First-principles data

At the HISS level, AuLi3 (Pm-3m) (remark: without LO-TO splitting) shows a highest optical phonon frequency at Γ of 408 cm^-1.

According to evGW@r2SCAN, aluminum niobate (AlNbO4) (Pnc2) has a computed E_g (direct) of 6.082 eV.

At the PBEsol+DMFT level, Sr2CuO3 (Immm) (+1% uniaxial strain along [001]) shows a largest instantaneous d-electron local moment of 0.763 Bohr magnetons.

At the r²SCAN level, Si3GeC6 (Cm) (+1.5% biaxial strain in the (100) plane, other dimensions held) (remark: without LO-TO splitting) shows a highest optical phonon frequency at Γ of 945 cm^-1.

According to DD-RSH-CAM, ScGaAl2N4 (Pm) (-0.5% biaxial strain parallel to (100)) has a computed band-gap energy of 4.86 eV.

According to LDA, NaLiZn2I6 (Cm) (remark: doubtful: it includes the strain energy of another functional's geometry) has an enthalpy of formation of -1.10 eV atom⁻¹.

At the r²SCAN level, Ba2AuSi (R3m) shows a DOS within ~0.2 eV of E_F of 0.649 states/eV per atom, a mean carrier speed at the Fermi energy of 3.416 10⁵ m/s, a Drude plasma energy ħω_p averaged over directions of 2.476 eV, a free-carrier plasma energy in the ab plane of 2.871 eV, an ω_p ∥ c of 1.377 eV and a product of resistivity and electron mean free path, averaged over directions of 31.41 10⁻¹⁶ Ω m².

At the B1WC level, Bi2MoO6 (I-42m) shows a computed band-gap energy of 3.94 eV. In experiments on Bi2MoO6 (γ, Pca21), the optical gap is 2.84 eV (powder, direct-gap Kubelka-Munk plot, 16 nm crystallites, diffuse reflectance).